1. Ba6O3NF2 [C2/m, #12]: r2SCAN meta-GGA plasma frequency 2.73 eV, Fermi velocity vF (rms) 5.66 ×10⁵ m/s, ρ0λ product 38.1 ×10⁻¹⁶ Ω m², smallest intraband plasma frequency 2.56 eV, plasma frequency along the direction where it is highest 2.96 eV, ρ × λ (best axis) 32.9 ×10⁻¹⁶ Ω m²
2. Th2RuPt3Si4 [P-4m2, #115]: r2SCAN meta-GGA plasma frequency 3.45 eV, Fermi velocity vF (rms) 5.34 ×10⁵ m/s, ρ0λ product 23.0 ×10⁻¹⁶ Ω m², smallest intraband plasma frequency 2.23 eV, plasma frequency along the direction where it is highest 3.92 eV, ρ × λ (best axis) 18.1 ×10⁻¹⁶ Ω m²